Simulation summary

When Ba2CaCuMn2F14 (space group C2/c) is calculated with r²SCAN+U, the root-mean-square displacement of Ba along one axis at 0 K is 0.039 Å, the root-mean-square displacement of Ca along one axis at 0 K is 0.048 Å, the root-mean-square displacement of Cu along one axis at 0 K is 0.043 Å, the root-mean-square displacement of Mn along one axis at 0 K is 0.041 Å and the root-mean-square displacement of F along one axis at 0 K is 0.066 Å.